| Compound | Space group | Theory | Isotropic shear modulus μ (Hill approximation) [GPa] | Hill-averaged Young's modulus [GPa] | Hill-averaged Poisson ratio | Polycrystalline longitudinal sound velocity [km/s] | Transverse elastic wave velocity in the polycrystal [km/s] | θ$_D$ from elastic constants [K] |
|---|---|---|---|---|---|---|---|---|
| K2Ag4BiAs | Pmm2 | PET-MAD-S 1.6 (machine-learned potential) | 8.13 | 21.60 | 0.329 | 2.320 | 1.173 | 129.1 |
| ordered Cs$_{0.6}$Li$_{0.4}$I | Imm2, no. 44 | PET-OMAD-S (machine-learned potential) | 6.16 | 15.83 | 0.284 | 2.163 | 1.188 | 115.5 |